Calculated properties

According to r2SCAN+U and HSE06, FeV(P2O7)2 in No. 1 (remark: signs depend on the cell's orientation) has a piezoelectric coefficient d21 of -0.5 pC/N, a piezoelectric coefficient d22 of -0.1 pC/N, a piezoelectric coefficient d23 of 0.0 pC/N, a piezoelectric coefficient d24 of -2.5 pC/N, a piezoelectric coefficient d25 of 0.5 pC/N and a piezoelectric coefficient d26 of 1.3 pC/N.
According to r2SCAN and HSE06, Nd4FeOS6 in No. 186 (remark: signs depend on the cell's orientation) has a piezoelectric coefficient d15 of -21.8 pC/N, a piezoelectric coefficient d31 of 0.1 pC/N and a piezoelectric coefficient d33 of -3.1 pC/N.